First-principles data

When LaCu<sub>6</sub>Si<sub>2</sub> (P4/mmm) is calculated with HSE06, the bulk modulus B is 111 GPa.
We ran WC on a substitutional In impurity at the Si site (In<sub>Si</sub>) in Ca<sub>2</sub>Pt<sub>6</sub>Si<sub>3</sub> (P31m) (1 in 9) and found that its near-Fermi-level density of states (DOS, window half-width ≈ 0.4 eV) is 0.394 states/eV per atom.